Calculated properties

## CsKTlSb in Amm2, #38
r2SCAN+rVV10 results
hole mass parallel to the c-axis: 0.51 m_e
effective mass of holes in the a direction: 0.99 m_e
hole mass along the b-axis: 2.4 m_e

## RbAuInCl6 in C2, #5
r2SCAN+rVV10 shifted to the HSE06 gap results
index of refraction at 589 nm for light polarized 40° from the c-axis: 1.73
real part of the refractive index at 589 nm with the electric field 54° off the b axis: 1.86
real part of the refractive index at 589 nm with the electric field 36° off the b axis: 1.88

## RhIr3ZnB3 in Pmmm, #47
r2SCAN results
ε2^inter(0.5 eV): 46
ε2^inter(0.75 eV): 29
ε2^inter(1 eV): 20
ε2^inter(1.25 eV): 16
ε2^inter(1.5 eV): 17
ε2^inter(2 eV): 15

## Y2Bi4S9 in P-3c1, #165
r2SCAN+rVV10 results
effective hole mass parallel to the ab plane: 0.41 m_e
hole mass parallel to the c-axis: 0.47 m_e

## Mn3Ga2Cr12Se24 in I-4m2, #119
r2SCAN results
⟨V_Bader⟩(Mn): 15.2 Å3
⟨V_Bader⟩(Ga): 15.4 Å3
⟨V_Bader⟩(Cr): 10.8 Å3
⟨V_Bader⟩(Se): 28.5 Å3

## Y6Mg23Ru in Fm-3m
r2SCAN results
incompressibility: 43 GPa

## GdZn3As3 in P6_3/mmc, #194
r2SCAN shifted to the HSE06 gap results
refractive index extrapolated to infinite wavelength: 3.60
high-frequency dielectric constant ε∞: 13.0
refractive index at 589 nm: 4.74
optical anisotropy Δn in the long-wavelength limit: 0.015
birefringence at a wavelength of 589 nm: 0.576
direct optical absorption onset E_onset at 1 μm⁻¹: 1.40 eV

## InCrTe4 in C2/m, #12
r2SCAN+rVV10 results
largest sphere-integrated spin magnetisation: 3.18 μ_B

## Cu3Mn4ThO12 in Im-3
r2SCAN+U results
on-site magnetic moment m_Cu: -0.66 μ_B
on-site magnetic moment m_Mn: 3.12 μ_B
on-site magnetic moment m_O: -0.10 μ_B

## Zr5CN4 in I4/m, #87
r2SCAN results
incompressibility: 256 GPa

## Ta3PoI7 in P3m1, #156
r2SCAN+rVV10 results
calculated minimum direct band gap with spin-orbit coupling: 0.47 eV

## K2SnBr4 in P2_12_12, #18
r2SCAN+rVV10 results
calculated minimum direct band gap with spin-orbit coupling: 2.96 eV

## K3Pr2HoS6 in C2/m, #12
r2SCAN+rVV10 results
formation energy per atom: -2.2 eV atom⁻¹

## LaPdPtIn in P-3m1, #164
r2SCAN results
cell volume per atom: 22 A^3/atom

## InCrSeF2 in P4/mmm, #123
r2SCAN results
bare plasma frequency ωpl: 5.26 eV
RMS Fermi velocity: 8.14 ×10⁵ m/s
ρ0λ product: 16.4 ×10⁻¹⁶ Ω m²
ħω_p,min: 2.93 eV
plasma frequency along the direction where it is highest: 6.10 eV
ρλ product along the best axis: 12.6 ×10⁻¹⁶ Ω m²

## HfGeF6 in Fm-3m, #225
r2SCAN results
Pugh's ratio B/G: 3.67
P-wave velocity VP: 4.72 km s⁻¹
S-wave velocity VS: 2.11 km s⁻¹
Debye velocity: 2.38 km s⁻¹
Debye temperature (ΘD): 265 K
minimum lattice thermal conductivity: 0.70 W/mK